{"compound": "bare Co(0001) slab", "system": "reaction C6H9* + H2O → hexyne + OH* at a full inhibitor layer of 3-hexyne (bound by hexyne → C6H9* + ½ H2; 3.4 per nm²), 1.47 nm² cell", "method": "optB88-vdW//r²SCAN+rVV10", "remark": "r2SCAN+rVV10 missed its lab check on layers' densities and losses", "adsorbed-product state energy with respect to the isolated reactants [eV]": -0.33, "reaction energy from the separated reactants to the separated products [eV]": 0.98, "reaction energy for desorption of the gaseous product [eV]": 1.31}
{"compound": "TiN(100) (clean surface)", "system": "reaction Ru(EtCp)2 → C14H17Ru* + H* (by C-H scission, on the surface's metal atoms; Ru(EtCp)2 = bis(ethylcyclopentadienyl)ruthenium) at a full inhibitor layer of phenylphosphonic acid (bound by PhPO3H2 → PC6H6O3* + ½ H2; 4.5 per nm²), 1.78 nm² cell", "method": "rev-vdW-DF2//r²SCAN+rVV10", "remark": "not checked against measurements; from a constrained structure, not a true saddle; its electronic state is in doubt", "ETS − EIS, with the adsorbed state as initial state (IS) [eV]": 3.83}
{"compound": "dried a-SiO2 with strained, exposed Si sites and 1.4 free OH/nm²", "system": "reaction Hf(MeCp)2Me(OMe) → Hf(MeCp)2(OMe)* + Me* (opening one of the surface's Si-O bonds; Hf(MeCp)2Me(OMe) = methoxo(methyl)bis(methylcyclopentadienyl)hafnium), 1.45 nm² cell, gas at 10 Pa", "method": "transition-state theory on rev-vdW-DF2//r²SCAN+rVV10", "remark": "this method missed its lab check on sticking probabilities; a higher saddle may lie on the way; one patch of a glass that a learned potential made; the slab has a lower form", "log10 of the net rate per site in s⁻¹ at 150 °C, ignoring competing reactions": 3.5, "log10 of the net rate per site in s⁻¹ at 250 °C, ignoring competing reactions": 3.4, "log10 of the net rate per site in s⁻¹ at 350 °C, ignoring competing reactions": 2.2, "log10 of the net rate per site in s⁻¹ at 450 °C, ignoring competing reactions": 1.2}
{"compound": "TiC(100) (clean surface)", "system": "reaction Hf(NMe2)4 → C8H23HfN4* + H* (by C-H scission; Hf(NMe2)4 = tetrakis(dimethylamido)hafnium) at a full inhibitor layer of butanethiol (bound by BuSH → C4H9S* + H*; 2.5 per nm²), less one molecule per cell,, 1.21 nm² cell", "method": "r²SCAN+rVV10", "shorter reacting C–H bond distance at the saddle point [Å]": 1.31, "reacting C-H distance at the transition state (longer of two) [Å]": 1.62, "reacting C–C distance in the transition state [Å]": 2.92}
{"compound": "bare Cu(111) slab", "system": "reaction Ru(EtCp)2 → Ru(EtCp)* + EtCp* (Ru(EtCp)2 = bis(ethylcyclopentadienyl)ruthenium) at a full inhibitor layer of 1,2-ethanedithiol (bound by ethanedithiol → C2H5S2* + ½ H2; 6.1 per nm²), 1.48 nm² cell, gas at 10 Pa", "method": "transition-state theory on rev-vdW-DF2//r²SCAN+rVV10", "remark": "not checked against measurements; a surface atom is drawn up, over an unknown barrier; from a constrained structure, not a true saddle; the final products' energy is unknown; with estimated vibrations", "log10 of the net rate per site in s⁻¹ at 150 °C, ignoring competing reactions": -27.4, "log10 of the net rate per site in s⁻¹ at 250 °C, ignoring competing reactions": -22.2, "log10 of the net rate per site in s⁻¹ at 350 °C, ignoring competing reactions": -18.7}
{"compound": "bare NiSi(010), in the setting Pnma, whose b is the shortest axis", "system": "reaction MoO2Cl2 → MoOCl2* + O* at a full inhibitor layer of aniline (bound by aniline → C6H6N* + H*; 2.7 per nm²), less one molecule per cell,, 1.13 nm² cell, gas at 10 Pa", "method": "transition-state theory on rev-vdW-DF2//r²SCAN+rVV10", "remark": "not checked against measurements; the slab has a lower form; with estimated vibrations", "Arrhenius activation energy for reaction from the adsorbed state (400 °C) [eV]": 0.66, "decadic logarithm of the rate coefficient in s⁻¹ for reaction out of the adsorbed state at 400 °C": 8.3, "log10 of the back-reaction rate constant in s⁻¹ at 400 °C": 11.9, "lg(rf / s⁻¹) per site, reverse reaction excluded, T = 400 °C": 4.2}
{"compound": "amorphous WO3 with 4.1 OH per nm² (a model of tungsten's native oxide), carrying the product of O-H* + Ru(dmbd)(CO)3 → O-Ru(CO)3(dmbd·H)*", "system": "reaction Ru(CO)3(dmbd·H)* + H2 → RuH(CO)3(dmbd·H)* + H* (with that H on an atom that held the fragment), 1.46 nm² cell", "method": "r²SCAN+rVV10", "remark": "a product has no bond to the surface, and might desorb; one patch of a glass that a learned potential made; other bonds change too", "d(H–O) of the new bond in the product [Å]": 1.00, "d(Ru–H) of the new bond in the product [Å]": 1.66}
{"compound": "a-MoO3 surface (4.1 OH nm⁻²) representing the native oxide of molybdenum", "system": "H2O adsorbed on a full inhibitor layer of butylphosphonic acid (bound by BuPO3H2 + OH* → PC4H10O3* + H2O; 3.4 per nm²), 1.46 nm² cell", "method": "transition-state theory on rev-vdW-DF2//r²SCAN+rVV10", "remark": "r2SCAN+rVV10 missed its lab check on layers' densities and losses; one patch of a glass that a learned potential made", "activation energy for molecular desorption from the Arrhenius equation at 250 °C [eV]": 0.31, "log10(k_des/s⁻¹) for molecular desorption at 150 °C": 11.7, "log10(k_des/s⁻¹) for molecular desorption at 250 °C": 12.4, "log10(k_des/s⁻¹) for molecular desorption at 350 °C": 12.9}